Calculated properties

A sheet of orthorhombic PdS2 [Pbca] (2 layers) was studied in rev-vdW-DF2, where its ionization potential equals 5.4 eV.

Phosphorus replacing selenium (next to 1 Cd and 3 Mg) in trigonal ordered Mg₀.₅Cd₀.₅Se [P3m1, no. 156] (25% P doping) was studied in DFT-PBE, where its lattice parameter a equals 4.234 Å, its unit-cell parameter c equals 7.166 Å, its average distance from the dopant site to its 4 nearest neighbors equals 2.586 Å and its atomic volume change ΔΩ/Ω0 equals -1.897 %.

Within revPBE, orthorhombic PtPdGeSi [Pmc2₁, no. 26] is found to have an electronic DOS in a window of about ±0.2 eV centered on the Fermi energy of 0.251 states/eV per atom.

Within MS2, triclinic Hf₂NbWO₈ [P1, no. 1] is found to have a theoretical E_gap of 0.0 eV.

Rh2CoNiAl4 [P4/mmm] was studied in DFT-r2SCAN, where its electronic DOS in a window of about ±0.4 eV centered on the Fermi energy equals 0.373 states/eV per atom, its spin polarization around the Fermi energy equals 24.95 % and its maximum atom-resolved spin moment equals 0.838 Bohr magnetons.

Within DFT (LDA), a two-dimensional (2D) nanosheet of rhombohedral SnBiSbTe₄ [R3m, no. 160] (1-layer slab) is found to have a cleavage energy Ecl of 0.3 J m⁻².

The (010) surface of CuAl2 [Cmmm] (11.6 Å film) was studied in revPBE+D3(BJ), where its electronic DOS in a window of about ±0.2 eV centered on the Fermi energy equals 0.370 states/eV per atom.

Cobalt replacing nickel in rhombohedral PdNi [R3̄m, no. 166] (1 of 16 replaced) was studied in DFT-PBEsol, where its electronic DOS in a window of about ±0.4 eV centered on the Fermi energy equals 1.441 states/eV per atom, its spin polarization around the Fermi energy equals -61.12 %, its total magnetization of the cell equals 18.11 Bohr magnetons and its maximum atom-resolved spin moment equals 2.003 Bohr magnetons.

Silver replacing sodium in B1 NaF (1 of 16 replaced) was studied in DFT-PBEsol, where its energy of substitution equals 3.8 eV.

Within MACE-MPA-0+D3(BJ) (machine-learned potential), monoclinic TiSiO₄ [P2, no. 3] is found to have an E_form of -3.0 eV per atom.

triclinic Pt₃Te₂Se₂S₂ [P1, no. 1] was studied in PET-OMat-S (machine-learned potential), where its incompressibility equals 41 GPa.

Within DFT-PBEsol, the (001) surface of Mo2C [Pbcn] (7.8 Å film) is found to have a ⟨dNN⟩ of 2.059 Å, a film thickness measured between the outermost atomic centers of 6.321 Å and a shortest interatomic distance of 2.030 Å.